| compound | space group | method | result |
|---|---|---|---|
| In4Al2P3SbAs2 | R3 | PET-OMAD-S (machine-learned potential) | elastic constant C44 23.81 GPa; highest zone-centre vibration of the computed cell 367.7 cm⁻¹; energy of mixing from In4Al2P3As3 and In4Al2P3Sb3 in the R3 structure 5.357 meV/atom; Poisson's ratio (Hill average) 0.301; Vickers hardness (empirical estimate) 4.130 GPa; longitudinal speed of sound in a polycrystal 4.517 km/s |
| RaCd2P2 | P-3m1, no. 164 | PET-MAD-S 1.6 (machine-learned potential) | elastic constant C44 17.29 GPa; Poisson's ratio (Hill average) 0.289; longitudinal speed of sound in a polycrystal 3.617 km/s; transverse speed of sound in a polycrystal 1.971 km/s; elastic Debye temperature 217.7 K |
| Ta3Mo2Fe | P4/mmm, no. 123 | EAM (force field) | elastic constant C44 87.08 GPa; Poisson's ratio (Hill average) 0.332; longitudinal speed of sound in a polycrystal 4.647 km/s; transverse speed of sound in a polycrystal 2.331 km/s; elastic Debye temperature 309.9 K |
| Fe2Co2Ni | R3m | MACE-MPA-0 (machine-learned potential) | elastic constant C44 38.50 GPa; Poisson's ratio (Hill average) 0.379; longitudinal speed of sound in a polycrystal 4.990 km/s; transverse speed of sound in a polycrystal 2.203 km/s; elastic Debye temperature 328.0 K |
| Y5Cu4Al | P4/mmm, no. 123 | PET-OMat-S (machine-learned potential) | elastic constant C44 38.96 GPa; Poisson's ratio (Hill average) 0.294; longitudinal speed of sound in a polycrystal 4.423 km/s; transverse speed of sound in a polycrystal 2.388 km/s; elastic Debye temperature 285.6 K |
| HfZrAu2 | P4mm, no. 99 | PET-OMat-S (machine-learned potential) | elastic constant C44 85.54 GPa; Poisson's ratio (Hill average) 0.296; longitudinal speed of sound in a polycrystal 3.950 km/s; transverse speed of sound in a polycrystal 2.127 km/s; elastic Debye temperature 261.2 K |
| SrCoRuGe2 | I-4m2, no. 119 | PET-OMat-S (machine-learned potential) | elastic constant C44 54.46 GPa; Poisson's ratio (Hill average) 0.231; longitudinal speed of sound in a polycrystal 4.482 km/s; transverse speed of sound in a polycrystal 2.651 km/s; elastic Debye temperature 328.4 K |
| Ca4AgAu2Bi | R-3m, no. 166 | PET-OMat-S (machine-learned potential) | elastic constant C44 19.37 GPa; highest zone-centre vibration of the computed cell 188.8 cm⁻¹; energy of mixing from Ca4Ag3Bi and Ca4Au3Bi in the R-3m structure -2.930 meV/atom; Poisson's ratio (Hill average) 0.293; longitudinal speed of sound in a polycrystal 2.821 km/s; transverse speed of sound in a polycrystal 1.527 km/s |
| Ta5W4 | I4/mmm, no. 139 | EAM (force field) | elastic constant C44 115.2 GPa; Poisson's ratio (Hill average) 0.317; longitudinal speed of sound in a polycrystal 4.524 km/s; transverse speed of sound in a polycrystal 2.341 km/s; elastic Debye temperature 304.0 K |
| ScZrZn2 | Fm-3m | GGA-PBEsol | elastic constant C44 76.13 GPa; Poisson's ratio (Hill average) 0.300; longitudinal speed of sound in a polycrystal 5.092 km/s; transverse speed of sound in a polycrystal 2.720 km/s; elastic Debye temperature 346.1 K |
| PtAuAgZn | P4mm | PET-MAD-S 1.6 (machine-learned potential) | elastic constant C44 45.13 GPa; Poisson's ratio (Hill average) 0.362; longitudinal speed of sound in a polycrystal 3.452 km/s; transverse speed of sound in a polycrystal 1.603 km/s; elastic Debye temperature 213.4 K |
| chromium gallium carbide | R3m, no. 160 | PET-OMat-S (machine-learned potential) | elastic constant C44 118.8 GPa; Poisson's ratio (Hill average) 0.221; longitudinal speed of sound in a polycrystal 6.830 km/s; transverse speed of sound in a polycrystal 4.087 km/s; elastic Debye temperature 602.6 K |